When randomly placed Ni vacancies in Ni3Al [Pm-3m] (5.8 per 100 lattice sites, or 8% of the Ni sites, begun with parallel moments, atoms at rest, averaged over directions, two spin channels in parallel) is calculated with r2SCAN + Kubo-Greenwood on PBEsol geometries (remark: the extrapolation to zero broadening is over 20% unsure; spin mixing could raise it; spin-orbit coupling, which is left out, would probably raise it; any ferromagnetism of this host is weak, and may not be real; this functional tends to overestimate metals' moments), the residual resistivity ρ0 is 38.7 uOhm cm and the residual resistivity per unit defect concentration is 6.7 μΩ cm per % of sites. When the removal of one surface atom as IrO2(g) on bare Ir(100) following oxygen adsorption, 10.2 × 10¹⁴ cm⁻² O added (A = 1.18 nm² per surface cell) is calculated with RPBE//r2SCAN+rVV10 (remark: not checked against measurements; a rebuilt layer, which a real surface needn't reach; an upper bound), the ΔE_removal at the most favorable site found, with any ligands drawn from the surface is 2.90 eV. We ran harmonic transition-state theory on optB88-vdW//rev-vdW-DF2 on the H-transfer step from adsorbed Ru(CH2CHCH2)2 to the Ru(0001) surface, Ru(CH2CHCH2)2* → Ru(CH2CHCH2)(CH2CHCH)* + H* (remark: the same calculation in rev-vdW-DF2 missed its lab check on barriers) and found that its log10 k_fwd (s⁻¹) at 200 °C is 10.8, its log10 k_fwd (s⁻¹) at 300 °C is 11.1, its log10 k_fwd (s⁻¹) at 400 °C is 11.4 and its common logarithm of the rate constant of the back reaction in s⁻¹ per site, at 300 °C and unit coverages is 5.5. When the B–Ca complex (B_Ga–Ca_Ga) in gallium nitride (GaN) (charge 0, spin 1/2, about Cs symmetry, nucleus: N with 3 Ga at 1.96 Å, with the most spin) is calculated with HSE06, the ¹⁴N A-tensor eigenvalue of smallest magnitude is -6.15 MHz, the ¹⁴N principal hyperfine coupling constant (middle by magnitude) is -6.26 MHz, the largest-magnitude principal component of the nitrogen-14 hyperfine interaction is 108 MHz and the core-polarization contribution to the ¹⁴N isotropic hyperfine coupling constant is -38.8 MHz. We ran HSE06 on an O vacancy with added S near the interface of amorphous HfO2 on amorphous In2O3 (2.4 Å into the amorphous In2O3 from interface 1) (remark: one site in one model; one charge is only metastable; the glass itself may hold the carrier; includes a wider rearrangement of the stack; its depth differs with its charge; this method missed its lab check) and found that its thermodynamic charge-state transition energy (+4/0) measured from the valence band top of amorphous In2O3 is 2.12 eV and its thermodynamic charge-state transition energy (+2/+1) measured from the valence band top of amorphous In2O3 is 2.83 eV. We ran r2SCAN ΔSCF on r2SCAN+rVV10 geometries on a C atom (in C5H5Mn; bonded to H, 2 C and Mn; one of 5 alike) of the adsorbed product of the step Si-H* + MnCp2 → Si-Mn(C5H5)* + CpH on Si(100)-(2×1), with one H on each dimer atom (coverage 0.85 per nm²) (remark: its lab check passed, but had no case like this; the product may have lower forms) and found that its C 1s core-level binding energy (CLBE, from the surface's pre-adsorption vacuum level, aligned to one measured peak) is 289.68 eV. We ran HSE06 on r2SCAN geometries on an O atom (bonded to 1 In and 3 Zn; 3.86 Å from the defect) at interstitial H (charge -1; as H on metal; nearest metals Zn at 1.7 Å, In at 2.0 Å, Zn at 2.7 Å, In at 2.8 Å and Zn at 2.9 Å) in amorphous indium zinc oxide with an atomic In:Zn ratio of 1:2 (remark: such values missed their lab check; a learned potential made the glass; usually not the lowest form at this charge; includes a lasting rearrangement of the glass) and found that its ¹⁷O quadrupole coupling constant (C_Q) is 1.41 MHz. We ran LAK on r2SCAN geometries on an In atom (bonded to 6 O; 3.98 Å from the defect) at an O vacancy (charge +2; the missing O was bonded to 1 In and 2 Ga; nearest metals In at 2.2 Å, Ga at 2.4 Å, Ga at 2.8 Å, Ga at 2.9 Å and Zn at 3.0 Å) in a-InGaZnO (In:Ga:Zn = 1:3:2) (remark: such values missed their lab check, which had only other elements; a learned potential made the glass) and found that its C_Q(¹¹⁵In) is -179 MHz. When Mo replacing Al in aluminum nitride (AlN) (μ_tot(q = +3) = 0 μB, μ_tot(q = +2) = 1 μB) is calculated with HSE06 (remark: such barriers missed their lab check, and real ones can be far lower), the classical thermal barrier for hole capture from the 1D configuration-coordinate model, starting charge state +2 is 0.02 eV and the Marcus barrier for hole capture in charge state +2 is 0.02 eV. When the Sn–Li complex (Sn_Hf–Li_i) in monoclinic hafnium oxide (charge 0, spin 1/2, about C1 symmetry, nucleus: Hf with 7 O at 2.03 to 2.27 Å, 3.94 Å from the atom with the most spin) is calculated with PBEsol on HSE06 geometries (remark: this charge is never the stable one; the isotropic part lacks core polarization), the isotropic component of the ¹⁷⁷Hf hyperfine tensor is 10.1 MHz and the dipolar ¹⁷⁷Hf hyperfine coupling constant T (A∥ = a_iso + 2T) is 0.82 MHz. We ran ωB97M-V//ωB97X-D3(BJ) on the reactant complex of the gas-phase abstraction ScCp2Cl + SiCl3 → ScCp2 + SiCl4 (doublet state) (remark: not checked against measurements) and found that its ΔH(298 K) relative to separated reactants is -62.1 kJ/mol. We ran r²SCAN on Al3Ni2 [P-3m1] (D513, (11-20) plane sheared toward [0001], other stresses relaxed) (remark: the indices depend on the axes' setting, which may be turned 180° about c from the usual one) and found that its volume strain εV under 1.4% applied shear strain is 0.0 %, its volume strain εV under 3.5% applied shear strain is 0.1 %, its volume strain εV under 7% applied shear strain is 0.3 %, its volume strain εV under 10.5% applied shear strain is 0.6 %, its volume strain εV under 14% applied shear strain is 1.0 % and its volume strain εV under 17.5% applied shear strain is 1.5 %. We ran RPBE on r2SCAN geometries on dissolved V in diniobium nitride (Nb2N) [P-31m] (Δμi ≤ 0 and vacancy E_f ≥ 0 as the only bounds on the rich limits, no limits from other compounds) (remark: not checked against measurements) and found that its Q_int (equilibrium, Nb-rich, from the most stable site) is 5.76 eV and its Q_int (equilibrium, N-rich, from the most stable site) is 6.98 eV. When a Ga atom (neighbours O at 1.89, 1.91, 1.91, 1.96 and 2.05 Å; nearest metal Ga at 2.86 Å; 2.16 Å from the defect) at an O vacancy (charge +2; the missing O was bonded to 4 Ga; nearest metals Ga at 2.1 Å, Ga at 2.2 Å, Ga at 2.3 Å, Ga at 2.5 Å and Ga at 3.4 Å) in Ga2O3 with an amorphous structure is calculated with r2SCAN ΔSCF (remark: not checked against measurements; a learned potential made the glass; without the cell's charged background, about 0.2 eV higher per unit of positive charge), the Ga 2p core-level binding energy shift relative to the Ga average in the defect-free film is 0.56 eV. When a free-standing (111) film of 3 cation layers cut from non-polar orthorhombic (Pbcn) ZrO2 (indexed on a 5.0 × 5.6 × 5.2 Å cell, bare) is calculated with one-shot HSE06 on r2SCAN+rVV10 orbitals and geometries (remark: not checked against measurements; the Pbcn crystal isn't quite a minimum; it may have no barrier to the lower form; only metastable), the specific surface energy (mean of both faces) is 1.37 J/m2 and the ΔE vs. bulk monoclinic (P21/c) is 794.0 meV per cation. We ran rev-vdW-DF2 on an ordered monolayer of the carboxylic acid C12H25NO2 (R-COOH → RCOO* + ½ H2, R = 11-aminoundecyl) on unmodified tungsten (110) (molecules packed at 4.72 per nm², 1 to a cell) (remark: this kind of calculation missed its lab check; such changes were mostly too negative; a carboxylate has bent over, and binds through its carbon too) and found that its ΔΦ is -1.96 eV. We ran rev-vdW-DF2 on C diffusion along the coincidence interface of Cu(111) with two sheets of 2H-MoS2 (matched at 19:12 surface cells, rotated by 6.6°, MoS2 strained by -0.2% and -0.2%) (remark: the same calculation in r2SCAN missed its lab check; an idealized interface) and found that its activation energy for diffusion along [-101] (including any defect formation energy) is 0.86 eV, its activation energy for diffusion along [1-21] (including any defect formation energy) is 0.86 eV, its activation energy difference relative to bulk diffusion, along the easiest direction is -0.22 eV and its lowest grain-boundary diffusion activation energy relative to bulk, including the segregation energy is -0.43 eV. When an O vacancy (3.9 Å into the monoclinic HfO2(010) from the electrode's outer plane; nearest its centre are O at 2.0 Å, O at 2.2 Å and Hf at 2.2 Å) in a stack of W(110)/m-HfO2(010)/W(110) stack with 5.6 extra O atoms per nm² is calculated with PBEsol on r2SCAN geometries (remark: atoms' shifts narrowly missed their lab check; one small model of the interface; includes a wider rearrangement of the stack), the defect-induced initial-state O 1s core-level shift for one atom 2.0 Å from the defect center is 0.08 eV, the defect-induced initial-state O 1s core-level shift for one atom 2.2 Å from the defect center is -0.31 eV, the initial-state contribution to the defect-induced Hf 4f binding-energy shift ΔEB of an individual atom 2.2 Å from the defect center (algebraically lower of 2 distinct shifts at that distance) is -0.08 eV, the defect-induced chemical shift of the hafnium 4f binding energy (initial state, one atom, higher-valued of 2 environments at 2.2 Å from the defect centre) is -0.01 eV, the defect-induced initial-state O 1s core-level shift for one atom 2.4 Å from the defect center is 0.03 eV and the defect-induced initial-state O 1s core-level shift for one atom 2.5 Å from the defect center is -1.14 eV. We ran r2SCAN+rVV10 on the band of the symmetric Si-Cl stretch of Cl bonded to Si (mixed with the skeletal bend at Si bonded to two Cl, O and Si; Si-Si stretch of Si bonded to three Cl and Si; the lower in wavenumber of 2 such; one mode per cell) at the reacting site after the step O-H* + Si2Cl6 → O-Si(SiCl3)Cl2* + HCl (SiCl3 = trichlorosilyl) on a-SiO2 (4.1 OH/nm²) (A_cell = 1.5 nm²) (remark: one small patch, and a learned potential made the glass; the product may have lower forms) and found that its d_avg of the bonds involved in the stretching mode is 2.038 Å and its Cartesian force constant of the bonded pair projected onto the bond axis is 15.6 eV/Å². When gaseous Y(OMe)2 (name: dimethoxoyttrium) is calculated with G0W0@ωB97X-D3(BJ)//ωB97X-D3(BJ) (remark: not checked against measurements), the negative of the energy of occupied level 7 relative to vacuum, counted from the highest, degenerate levels grouped is 15.1 eV, the negative of the energy of occupied level 8 relative to vacuum, counted from the highest, degenerate levels grouped is 21.5 eV, the negative of the energy of occupied level 9 relative to vacuum, counted from the highest, degenerate levels grouped is 28.8 eV, the negative of the energy of occupied level 10 relative to vacuum, counted from the highest, degenerate levels grouped is 29.3 eV, the negative of the energy of occupied level 11 relative to vacuum, counted from the highest, degenerate levels grouped is 32.5 eV and the negative of the energy of occupied level 12 relative to vacuum, counted from the highest, degenerate levels grouped is 33.0 eV. When diffusion of the interstitial N along the coincidence interface of Al-terminated θ-CuAl2(001) with N-terminated WC-type TaN(0001) (3:15 lattice match, 15° rotation, strains of 0.1% and -3.7% in TaN) is calculated with r²SCAN (remark: this method missed its lab check; an idealized interface; some host atoms leave their sites in the lowest form), the migration energy along [010] is 1.78 eV, the migration energy along [-100] is 1.78 eV, the minimum migration barrier over directions, relative to the bulk value is 0.01 eV and the migration barrier in the easiest direction minus the bulk's, plus the segregation energy is -0.20 eV. When missing O atom with S added, near the boundary of amorphous Al2O3 on amorphous InGaZnO4 (5.1 Å into the a-Al2O3 from interface 1) is calculated with r²SCAN (remark: one site in one model; a nearby site is lower; a lower state of another sort isn't counted; a lower structure may be missing; the passivant doesn't stay bonded at the defect; the defect moves or rebonds away from this site; an unsure charge correction; not checked against measurements), the dissociation energy for release of a free S atom, EF = E_VBM of a-InGaZnO4 is 4.11 eV. We ran RPBE//rev-vdW-DF2 on the reaction SiH3Cl* → SiH3* + Cl* on Si-terminated C54-TiSi2(111) precovered with 3.7 N(CH3)2 per nm² (1.36 nm² cell) (remark: the layer rearranges into a higher form than its reference, and a lower one may exist) and found that its Ea,rev (from separately adsorbed products) is 0.82 eV, its apparent activation energy relative to the gas-phase reactant is 1.48 eV and its difference in gas-referenced transition-state energy between the covered and clean surfaces (covered − clean) is 0.85 eV. When wurtzite AlN with 8.33% Fe on the cation sublattice (fully relaxed Al44Fe4N48 supercell, one special quasi-random structure) is calculated with LDA (remark: not checked against measurements), the a is 3.096 Å and the c is 4.958 Å.